Computed values

Calculations on a T-phase (P4mm) PbTiO₃ (001) layer between two grounded Al (001) contacts (17 cation planes thick, ending in TiO2, fcc Al strained to fit the film, abrupt single-domain model, at the interface that the polarization points away from) with r2SCAN+rVV10 (remark: not checked against measurements) yield an O(film)–Al(electrode) contacts per unit interface area of 13.3 per nm², a smallest interatomic separation between film-side O and electrode-side Al of 1.85 Å, an average length of interfacial contacts between O atoms of the film and Al atoms of the electrode of 1.85 Å, a Ti(film)–Al(electrode) contacts per unit interface area of 26.6 per nm², a smallest interatomic separation between film-side Ti and electrode-side Al of 2.99 Å and an average length of interfacial contacts between Ti atoms of the film and Al atoms of the electrode of 2.99 Å.
Calculations on the gas-phase ion-pair formation e⁻ + GeMe2(iPr) → GeMe2⁻ + iPr⁺ + e⁻ with ωB97M-V//ωB97X-D3(BJ) (remark: not checked against measurements) yield a 0 K thermochemical limit for the reaction of 8.48 eV.
Calculations on the etch step (*O)3SiH + HCl(g) → (*O)2SiHCl + *OH (HCl breaking the Si-O back bond) on α-cristobalite SiO2(101) with 4.9 Si-H per nm² (1.63 nm² supercell) with rev-vdW-DF2//r2SCAN+rVV10 (remark: not checked against measurements) yield an initial-state adsorption energy Ead (negative for binding) of -0.25 eV, an energy of the product state with respect to the non-interacting reactants of 0.72 eV and a relative energy of the product at the best site found (separated reactants as zero) of 0.13 eV.
Calculations on a C atom (bonded to O and Ru) of intact adsorbed tricarbonyl(2,3-dimethylbutadiene)ruthenium on half-monolayer (2×1) phase of O in triply coordinated sites on Mo(110) (adsorbate coverage of 0.89 per nm²) with RPBE ΔSCF on r2SCAN+rVV10 geometries (remark: not checked against measurements; at best metastable, as a reacted form is lower) yield a C 1s core-level shift (work function of the adsorbate-free surface added) with respect to C bound to O and Ru in gaseous Ru(dmbd)(CO)₃ of -1.46 eV.
With harmonic transition-state theory on rev-vdW-DF2, we obtain for CCH₂CH₂CH(O)CHC(a) → CCHCH₂CH(O)CHC(a) + H(a) on the W(110) facet (remark: this method missed its lab check on barriers) a log10 of the forward rate constant in s⁻¹ at 200 °C of 10.2, a log10 of the forward rate constant in s⁻¹ at 300 °C of 10.7, a log10 of the forward rate constant in s⁻¹ at 400 °C of 11.1 and a log10 of the reverse rate coefficient in s⁻¹ per surface site at 300 °C, for unit coverages of the reacting species of 7.4.
Calculations on an isolated O atom on suspended monolayer h-BN with one N monovacancy (at the permeation transition state, relaxed defect with two inequivalent sides, one labeled upper) with r2SCAN+rVV10 yield a max. harmonic vib. freq. of the guest (frozen host) of 818 cm-1 and an ω_harm of the guest (2nd highest mode, fixed sheet) of 728 cm-1.
With ωB97M-V//ωB97X-D3(BJ), we obtain for gaseous Cu(acac)(PF3) (name: (acetylacetonato)(trifluorophosphine)copper) a P 3p character of the excess-electron orbital in the relaxed anion of 62 %, a F 2p character of the excess-electron orbital in the relaxed anion of 21 %, a Cu 3d character of the excess-electron orbital in the relaxed anion of 6 %, a proportion of the additional electron's orbital in the relaxed negative ion not described by the free atoms' occupied shells of 5 % and a root-mean-square (RMS) radius of the orbital occupied by the extra electron in the geometry-optimized anion of 1.7 Å.
Calculations on Ru_i in amorphous MgSiO₃ (mean of per-cell minimum-energy sites) with DFT-r2SCAN (remark: not checked against measurements; a learned potential made the glass) yield an ε(3+/2+) − Ev of 1.25 eV, an ε(2+/+) − Ev of 1.66 eV and an ε(+/−) − Ev of 2.79 eV.
Calculations on W incorporated on the Hf sublattice in m-hafnium oxide (ground-state structure at each charge state q) with DFT-r2SCAN (remark: the supercell may bias an open shell's anisotropy; not checked against measurements) yield a slope of the defect formation energy versus biaxial strain in the (001) plane (tensile positive) for charge state 0 of 35 meV/% and a dE_f/dε (uniaxial stress ∥ [100], tensile ε > 0, q = 0) of 5 meV/%.
With rev-vdW-DF2, we obtain for Ru(cyclo[CH2CHCHCHCHCH])(CO)3 adsorbed on Al-terminated RuAl(100) (remark: some starts fell apart, so it may be short-lived) a shortest Ru-Al distance (adsorbate Ru, surface Al) of 2.56 Å, a shortest C-Al distance (adsorbate C, surface Al) of 2.04 Å, a longest C–C bond in the adsorbed species of 1.54 Å, a longest intra-adsorbate Ru-C bond length of 2.34 Å and a longest intra-adsorbate C-O bond length of 1.17 Å.
With LAK on r2SCAN geometries, we obtain for a Ga atom (bonded to 4 O; 3.47 Å from the defect) at interstitial H (charge -1; as H on metal; nearest metals Zn at 1.6 Å, Zn at 1.7 Å, Zn at 3.2 Å, Zn at 3.2 Å and Zn at 3.2 Å) in gallium zinc oxide (amorphous, 1 Ga per 5 Zn) (remark: such values missed their lab check; a learned potential made the glass; usually not the lowest form at this charge) a ⁷¹Ga quadrupole coupling C_Q (eQV_zz/h) of 26.4 MHz.
Calculations on the gas-phase dissociative ionization e⁻ + SiMe3(vinyl) → SiMe3 + C2H3⁺ + 2 e⁻ with r2SCAN-D4//ωB97X-D3(BJ) (remark: not checked against measurements) yield a 0 K thermochemical limit for the reaction of 12.71 eV.
With DFT-HSE06, we obtain for PdTe₂ (palladium ditelluride) (P-3m1) (at the r2SCAN equilibrium geometry) (remark: without dispersion, so weakly bound layers or chains may lie too far apart) a specific Sharvin conductance, (0001) plane of 0.496 ×10¹⁵ S/m², a specific Sharvin conductance, (10-10) plane of 0.519 ×10¹⁵ S/m², a specific Sharvin conductance, (11-20) plane of 0.523 ×10¹⁵ S/m² and a specific Sharvin conductance, (10-11) plane of 0.508 ×10¹⁵ S/m².
With ωB97M-V//r2SCAN+rVV10, we obtain for the reaction Ga* + 3 F* + H(Me2amd)(g) → Ga vacancy + GaF2(Me2amd)(g) + HF(g) (Me2amd = N,N'-dimethylacetamidinate) at a top Ga atom (originally bonded to 3 F and 2 O) on β-Ga₂O₃(010) slab with a fluorinated surface holding 11.6 F per nm² (surface unit cell of 1.37 nm²) (remark: r2SCAN+rVV10 missed its lab check on which materials etch; the surface is metastable, as it has a lower form) an overall reaction energy per removed atom of 4.18 eV.
Calculations on Ru randomly substituted for Si in Ru₂Si (Pnma) (c = 6.2/100 per lattice site, or 19% relative to Si sites only, static ions, directional average) with PBEsol + Kubo-Greenwood (remark: not checked against measurements) yield a residual electrical resistivity of 137 μΩ-cm and a ρ_res/c (c = defect concentration) of 22 μΩ cm per % of sites.
Calculations on N segregant at the Σ11 (332)[1-10] STGB in fcc Cu (solute coverage of one atom per 1.20 nm²) with DFT-PBEsol (remark: the same calculation in r2SCAN missed its lab check) yield a solute binding energy at the most stable site relative to an interstitial site in bulk Cu, negative if bound of -0.75 eV.
With ωB97M-V/SMD//B3LYP-D4 with no outer waters, we obtain for [Fe(C₂H₉N₂)(OH)(H₂O)₄]³⁺(aq) (octahedral, sextet, ligand bound by 1 amine N, protonated at amine N; ligand, in any protonation state: ethylenediamine) an intrinsic atomic orbital partial charge on iron of 1.91 e, an intrinsic atomic orbital charge on the ethylenediamine ligand of 1.11 e, an average H2O ligand charge (IAO) of 0.12 e, a q_IAO(OH ligand) of -0.52 e, a net atomic charge of the most positive H from IAO population analysis of 0.450 e and a spin population at the Fe center of 4.32.
Calculations on the conversion of adsorbed RhCl(CO)₂ and adsorbed hydrogen into adsorbed Rh(CO)₂ and adsorbed HCl on Rh(211) with optB88-vdW//rev-vdW-DF2 (remark: the same calculation in rev-vdW-DF2 missed its lab check; probably too high; no saddle, and the path may rise further; a reactant or product has no intact minimum) yield an E_max(proposed path) − ΣE(separately adsorbed reactants) of 1.86 eV.
With rev-vdW-DF2, we obtain for adsorbed CoH(PF₃) on Al/Co-terminated CoAl(110) (remark: this method missed its lab check; a ligand is bound by another atom than usual; the program warned about an electronic state; some starts fell apart, so it may be short-lived) a ΔEf [Co(s), HF(g), PH₃(g), H₂(g) reference] of -2.31 eV.
Calculations on adsorbed NH₃ + adsorbed F → adsorbed NH₂ + adsorbed HF on Si-terminated TaSi₂(10-12) with rev-vdW-DF2 (remark: not checked against measurements) yield a ΔEr (each adsorbed species calculated separately) of 0.64 eV.
Calculations on the gas-phase reaction Ru(C2H5)Cp(CO) + cyclo[NHSiH2NHSiH2] → RuH(cyclo[NSiH2NHSiH2])(C2H5)Cp(CO) (second reactant: a molecular model of a silazane ring of two Si; surface modeled: silicon nitride) with PBE0-D3(BJ)//ωB97X-D3(BJ) (remark: not checked against measurements; a structure keeps a stray imaginary mode) yield an enthalpy of activation at 298 K (singlet pathway, from separated reactants) of 67.8 kJ/mol.
Calculations on (10-13)[1-210] STGB in hcp Hf with RPBE (remark: not checked against measurements) yield a work of separation per unit area of 3.19 J m⁻².
With ωB97X-D3(BJ), we obtain for gaseous LaCl2(NMe2) (name: dichloro(dimethylamido)lanthanum) a ZPE correction of 2.261 eV.
With RPBE on rescaled r2SCAN geometries, we obtain for an isolated [100] wire in vacuum, 1.84 nm in diameter, of RhAl (rhodium aluminide) (Pm-3m) (60 atoms per unit cell, composition Al₃₀Rh₃₀) (remark: this method missed its lab check on elements' work functions) a WF of 4.07 eV.
Calculations on the reaction H2O(g) → O(surface) + H2(g) on O adsorbed on clean Ru(0001), coverage 11.9 nm⁻² (surface unit cell of 0.76 nm²) with RPBE//r2SCAN+rVV10 (remark: r2SCAN+rVV10 missed its lab check) yield an integral reaction energy at this coverage, averaged from zero coverage of 0.32 eV.
With DFT-r2SCAN, we obtain for an In atom (bonded to 5 O; to 4 O without the defect; 3.97 Å from the defect) at an O vacancy holding one H (charge +1; as H on metal; the missing O was bonded to 2 In and 1 Zn; nearest metals In at 2.0 Å, Zn at 2.1 Å, In at 2.2 Å, In at 3.1 Å and Zn at 3.7 Å) in indium zinc oxide (amorphous, 1 In per 1 Zn) (remark: not checked against measurements; a learned potential made the glass; without the cell's charged background, about 0.2 eV higher per unit of positive charge; with the core hole its sign may differ) an In 1s binding energy shift in the initial-state approximation, relative to the In mean in the pristine film of 0.32 eV and an initial-state chemical shift of the In 1s XPS binding energy from the same atom's defect-free value of -0.01 eV.
Calculations on Si₂H₆ adsorbate on 4H-SiC(0001) with a complete Si–OH termination layer (1.02 intact molecules per nm²) with r2SCAN+rVV10 (remark: not checked against measurements; an idealized termination) yield an adsorption energy, negative when adsorption is favourable of -0.29 eV.
Calculations on normal In-O bond near the interface of a-HfO₂ on a-InGaZn₄O₇ (0.7 Å into the amorphous InGaZn4O7 from interface 2, total charge 0, reaction: among the atoms of In-O + H2O, a step that breaks Zn-O, O-Hf, Hf-O, Hf-O and O-H and forms In-O, Zn-O, Hf-O and O-H) with RPBE (remark: one path at one site in one model; not checked against measurements) yield a total-energy change from initial to final state of -0.11 eV.
Calculations on the W solute–vacancy exchange jump into a neighboring Ag site of Ag (silver) (Fm-3m) (2.9 Å hop along (0, 0.5, 0.5) in fractional coordinates) with RPBE (remark: not checked against measurements; sensitive to the k-points; not relaxed in its magnetic state) yield a forward hop barrier of 0.88 eV.
Calculations on polar orthorhombic ZrO₂ (space group Pca2_1) with 12.5% of the cations replaced by Y and 6.25% by Mo (0 GPa, Zr₂₆Y₄Mo₂O₆₄ quasirandom supercell, single configuration) with r2SCAN+rVV10 yield an effective CN of Y of 6.7, a mean bond length at Y sites of 2.267 Å, an effective CN of Zr of 6.6, a mean bond length at Zr sites of 2.142 Å, an effective CN of Mo of 5.0 and a mean bond length at Mo sites of 1.896 Å.
Calculations on the gas-phase dissociation Cr(PF3)3⁺ → Cr(PF3)2 + PF3⁺ with ωB97M-V//ωB97X-D3(BJ) (remark: not checked against measurements) yield a ΔE_diss(0 K) of 6.53 eV.
Calculations on a Zn atom (bonded to 4 O; 3.43 Å from the defect) at interstitial H (charge +1; as a hydroxyl; nearest metals Ga at 2.4 Å, In at 2.6 Å, Zn at 3.2 Å, Zn at 3.4 Å and Ga at 3.8 Å) in amorphous InGaZnO4 of low density (5.24 g/cm³) with DFT-r2SCAN (remark: such values missed their lab check; a learned potential made the glass; the structure isn't a minimum in HSE06) yield a zinc-67 quadrupolar coupling C_Q of 27.7 MHz and an EFG tensor asymmetry of 0.64.